{"formula": "Zr6SiSb2", "sg": "P-62m", "case": "(10-10) surface, 19.5 Å film", "xc": "GGA-PBEsol", "surface energy γ [J/m^2]": 1.63}
{"formula": "ordered Tl2S0.5Te0.25Se0.25", "sg": "No. 2", "xc": "HSEsol", "V/N [Å^3/atom]": 31.3}
{"formula": "Ir2 Rh3(010)", "sg": "No. 11", "case": "3.8 Å film", "xc": "HSE", "calculated energy gap [eV]": 0.00}
{"formula": "CeRuSn", "sg": "C2/m", "xc": "r2SCAN+rVV10", "density of states within about 0.2 eV of the Fermi energy [states/eV per atom]": 0.873}
{"formula": "Ag5 Pt4", "sg": "No. 139", "case": "neutral Ag antisite on the Pt site, 27-atom cell, Ag-rich", "xc": "r2SCAN+SOC", "remark": "doubtful: it includes the strain energy of another functional's geometry", "formation energy [eV]": -0.14}
{"formula": "Mo2 S8 Ti1 W1", "sg": "No. 156", "case": "neutral W antisite on the Mo site (site 2 of 2), 36-atom cell", "xc": "r2SCAN+D3(BJ)", "average displacement of first-nearest-neighbor atoms away from the defect site [Å]": -0.004, "largest displacement of a host atom [Å]": 0.006}
{"formula": "Ba1 Hf3 N4", "sg": "No. 194", "case": "C substituting for N (3-fold site), 1 in 24", "xc": "r2SCAN+SOC", "remark": "doubtful: it includes the strain energy of another functional's geometry", "energy of substitution [eV]": 2.31}
{"formula": "O8 Ti3 V1(010)", "sg": "No. 71", "case": "9.7 Å film", "xc": "HSE", "ionization energy [eV]": 7.91}